Calculated properties

1. SrLaIn (No. 194), (11$\bar{2}$0) facet, 11.2 Å thick: r²SCAN average nearest-neighbor distance ⟨d$_{NN}$⟩ 3.381 Å, distance between the top and bottom atomic planes of the slab 8.686 Å, shortest interatomic distance 3.188 Å
2. In$_{3}$CuAl$_{3}$Ge$_{2}$ (No. 189): r²SCAN DOS within ~0.4 eV of E$_{F}$ 0.367 states/eV per atom
3. CoSb$_{2}$O$_{3}$Br$_{2}$ (No. 2), 2D sheet, 2 monolayers: rVV10 (remark: not the ground state) magnetic moment 0.4 Bohr magnetons per atom
4. NbV$_{2}$Ga$_{2}$ (No. 12), neutral Nb vacancy ($\mathrm{Vac_{Nb}}$), vs. pure elements, 30 atoms/cell: r²SCAN energy of formation 2.3 eV